First-principles data

[r2SCAN+U] tetragonal CaCoO2 (I-42d): formation energy = -2.15 eV per atom
[DFT-r2SCAN] tetragonal Mn4WN5 (I-4): largest atomic moment = 3.35 μB, magnetisation = 0.00 T, size of the spin polarisation at Fermi level = 0.0 %, lead of parallel spins over the best other order = -333.8 meV per magnetic atom
[a learned potential, which relaxed it where DFT didn't] tetragonal ordered HfTiSb0.5As0.5 (P4mm): volume, as a learned potential alone relaxes it = 18.50 Å³ per atom, formation energy, as a learned potential alone relaxes it = -0.788 eV per atom, energy above rivals, as a learned potential alone relaxes it = 24 meV per atom
[DFT-r2SCAN] tetragonal VW4Re4 (I4/mmm): formation energy = -0.05 eV per atom
[DFT-r2SCAN] trigonal PdF3 (P-31c): density = 5.32 g/cm³, energy above competing phases = -69 meV/atom, cohesive energy = 3.17 eV/atom
[r2SCAN+rVV10] hexagonal LaHI2 (P6_3/mmc): calculated band gap = 3.33 eV
[r2SCAN+U, with Eu²⁺ and U = 5 eV] tetragonal EuPd2Au (P4/mmm): band gap with the 4f electrons by r2SCAN+U = 0.00 eV
[DFT-r2SCAN] hexagonal GeNb3S6 (P6_3/mcm): density = 4.56 g/cm³, energy above competing phases = -15 meV/atom, cohesive energy = 5.21 eV/atom, states at Fermi level = 0.29 per eV per atom [measured: GeNb3S6 (2H-NbS2 superstructure, hexagonal): density 4.64 g/cm³ (calculated from lattice parameters, X-ray)]
[DFT-PBE] rhombohedral Ge3Sb4O12 (R3): density = 2.75 g/cm³, energy above competing phases = 49 meV/atom, cohesive energy = 4.54 eV/atom
[DFT-r2SCAN] W3Al4Ge2 (C2): volume = 15.0 Å³ per atom
[DFT-r2SCAN] orthorhombic ReFeSi (Cmcm): formation energy = -0.17 eV per atom
[DFT-r2SCAN] orthorhombic Cr3BC (Cmcm): formation energy = -0.12 eV per atom
[DFT-r2SCAN] orthorhombic NaBa2Nb3O10 (Amm2): net magnetic moment = 0.00 μB per atom
[DFT-HSE06] Cs2ZnSiTe4 (C222): calculated band gap = 1.20 eV
[r2SCAN+rVV10] tetragonal Rb2AgFeBr6 (I4/m): net magnetic moment = 0.00 μB per atom
[DFT-r2SCAN] tetragonal RbKSiF6 (P4/nmm): electronic permittivity by r2SCAN = 1.88
[DFT-r2SCAN] B20 MnGe: density = 7.40 g/cm³, energy above competing phases = 88 meV/atom, cohesive energy = 3.62 eV/atom, states at Fermi level = 0.41 per eV per atom
[DFT-r2SCAN] triclinic PdCrF6 (P-1): net magnetic moment = 0.00 μB per atom
[r2SCAN+rVV10] tetragonal Cs2VAl2As4 (P4_2/mcm): formation energy = -0.65 eV per atom
[r2SCAN+D4] monoclinic H3P2O2Cl3 (Cm): volume = 18.8 Å³ per atom
[DFT-HSE06] cubic Hf3GeO8 (P-43m): net magnetic moment = 0.00 μB per atom
[DFT-PBE] cubic GdPd7Si (F-43m): volume = 17.0 Å³ per atom
[DFT-r2SCAN] hexagonal GdZnSi (P6_3/mmc): density = 6.95 g/cm³, cohesive energy = 4.07 eV/atom, states at Fermi level = 0.50 per eV per atom
[DFT-PBE] tetragonal TmZrPd4Sn2 (P4/mmm): volume = 18.7 Å³ per atom